Calculated properties

Calculations on Mo₄WNb (P3m1, No. 156) with HSE06 hybrid DFT yield an electronic DOS in a window of about ±0.2 eV centered on the Fermi energy of 0.406 states/eV per atom.

Calculations on PtLaGe₂As (I4mm, No. 107) with SevenNet-l3i5 (machine-learned potential) (remark: doubtful: it relaxed to a cell whose proportions differ from the given one's by over 8%) yield a heat of formation of -0.74 eV per atom.

Calculations on NbAsP (C2/m) with N12 yield a volume per atom of 16.2 Å³/atom.

With SevenNet-0+D3(BJ) (machine-learned potential), we obtain for Hg7Se6Te (R3m) (at 1 GPa) a volume per atom of 29.7 Å³/atom.

Calculations on Bi₄Sc₆SeS (C2/m, No. 12) with DFT (PBEsol) yield a volume per atom of 23.5 Å³/atom.

Calculations on WIr2 (Cmcm) with DFT-LDA yield a heat of formation of -0.31 eV per atom.

Calculations on InSc₃O (Pmmm, No. 47) with DFT (PBEsol) yield a lowest optical-branch frequency at the BZ center (negative for an imaginary mode) of 101.4 1/cm, a total EPC strength λ of 0.258 and a mean free path of electrons at 300 K of 6.667 nm.

Calculations on AlTiHf₂ (Fm-3m, No. 225) with PBEsol+SOC yield an electronic DOS in a window of about ±0.2 eV centered on the Fermi energy of 1.236 states/eV per atom, a highest spin moment of any atom of 0.938 μB and a maximum absolute site-resolved orbital moment m_orb of 0.053 μB.